Calculated properties

compound; symmetry; system; theory; remark; result; experimental value
Ag3PSe4; P-43n; neutral vacancy on the P sublattice, calculated in a cell of 32 atoms; r²SCAN+D4; doubtful: the moment doesn't fit the electron count, so bands are partly filled on this k-mesh; calculated gap between filled and empty levels 0.000 eV; -
NbTa3TiC4; Cm; -; HISS+SOC; doubtful: it includes the strain energy of another functional's geometry; energy of mixing from TiNb4C4 and TiTa4C4 in the I4/m structure -1.401 meV/atom; -
NiPdPtCr; F222; -; r²SCAN; doubtful; "density of states within about 0.4 eV of the Fermi level 0.918 states/eV per atom; largest spin moment on one atom 3.111 μB"; -
tetragonal SiS2; I-42d; Fe incorporated on the Si sublattice, 6.25% Fe doping; WC; -; "net spin moment of the cell 4 μB; largest spin moment on one atom 3.047 μB"; -
Ni4CoSc5; P4/mmm; (110) slab, 8.8 Å thick; GGA-PBEsol; -; "density of states within about 0.2 eV of the Fermi level 0.632 states/eV per atom; largest spin moment on one atom 0.000 μB"; -
Zr3MoRu2Si3; Amm2; (010) surface, 11.8 Å film; GGA-PBEsol; -; surface energy 2.75 J/m²; -
chalcopyrite In0.5Ga0.5Sb; -; -; HSE03; -; calculated band gap 0.32 eV; In0.5Ga0.5Sb (alloy, F-43m): band gap 0.34 eV
AlGaCu2Se4; I-42m; Sn incorporated on the Al sublattice, 1 in every 5 substituted; HSE; -; "calculated gap between filled and empty levels 0.198 eV; net spin moment of the cell 1 μB; largest spin moment on one atom 0.156 μB"; -
SnTiGe2O8; Immm; -; DFT-LDA; doubtful: it includes the strain energy of another functional's geometry; energy of formation -2.37 eV per atom; -
Au4Cu5Zn; C2/m; (010) surface, 7.7 Å film; HSE; -; work function 4.56 eV; -
Au2Ca2PSb; P3m1; (11-20) slab, 8.9 Å thick; r²SCAN; doubtful: it includes the strain energy of another functional's geometry; surface energy 0.68 J/m²; -
Mo3VNb; Cmcm; (001) slab, 8.8 Å thick; r²SCAN+rVV10; -; work function 4.60 eV; -